Computed values

the first transition state in the aqueous oxidation of the Si-Sn bond of SiF3-SnH3 (a cluster model of SiGeSn) by peracetic acid, 3 further explicit waters, etchant at 1 mol/L, multistep oxidation; at this point: Si-O forms and 2 H transfers
functional: ωB97M-V/SMD//B3LYP-D4
Si-Sn Wiberg bond order (bond to the leaving group): 0.88
intrinsic atomic orbital charge on the central Si: 1.57 e
intrinsic atomic orbital charge on the leaving Sn: 0.48 e
Si-O Wiberg bond order (forming bond): 0.28

amorphous InGaZnO4 cooled from the melt at 3 K/ps, O atom (bonded to 1 In, 1 Ga and 2 Zn; 2.50 Å from the defect) at an O vacancy holding one H (charge +1; as H on metal; the missing O was bonded to 2 Ga and 1 Zn; nearest metals Ga at 1.7 Å, Zn at 1.8 Å, Ga at 2.1 Å, Zn at 3.6 Å and In at 3.6 Å)
functional: LAK on r2SCAN geometries
remark: such values missed their lab check; a learned potential made the glass; includes a lasting rearrangement of the glass
quadrupole coupling C_Q of ¹⁷O: -3.57 MHz